Calculated properties

BaGa2GeO6 (R3, #146), R3 order with 67% unlike pairs by MACE-MPA-0 (machine-learned potential) => energy relative to the R-3 ordering with 67% unlike pairs 9.349 meV/atom